{"compound": "YRS", "space_group": "I4/mmm", "system": "substitutional palladium impurity at the rhodium site, substitution level 1/10", "method": "r²SCAN+rVV10", "substitution energy E_sub [eV]": 0.71}
{"compound": "tetragonal silicon disulfide", "space_group": "I-42d", "system": "substitutional nickel impurity at the silicon site, substitution level 1/8", "method": "MACE-MPA-0 (machine-learned potential)", "substitution energy E_sub [eV]": 3.13}
{"compound": "2H-WTe2", "space_group": "P63/mmc", "system": "Al substituting for W, 1 in 8", "method": "MACE-MPA-0 (machine-learned potential)", "remark": "doubtful: it includes the strain energy of another functional's geometry", "substitution energy E_sub [eV]": 0.66}
{"compound": "Mo2RuAl5", "space_group": "P4/mmm", "system": "substitutional silver impurity at the ruthenium site, substitution level 1/4", "method": "optB88-vdW", "remark": "doubtful: it includes the strain energy of another functional's geometry", "substitution energy E_sub [eV]": 0.33}
{"compound": "YSc3In3N7", "space_group": "Cm", "system": "substitutional mercury impurity at the indium site (site 2 of 3), substitution level 1/9", "method": "r²SCAN+D3(BJ)", "substitution energy E_sub [eV]": 3.46}
{"compound": "ScPt2Sn", "space_group": "P63/mmc", "system": "substitutional gallium impurity at the tin site, substitution level 1/8", "method": "r²SCAN", "substitution energy E_sub [eV]": -0.28}
{"compound": "Mg2PdGa8", "space_group": "Cmmm", "system": "Pb substituting for Ga (site 1 of 3), 1 in 24", "method": "BEEF-vdW", "remark": "doubtful: it includes the strain energy of another functional's geometry", "substitution energy E_sub [eV]": 0.48}
{"compound": "TiMo4", "space_group": "R-3m", "system": "substitutional silver impurity at the titanium site, substitution level 1/7", "method": "r²SCAN", "substitution energy E_sub [eV]": 2.75}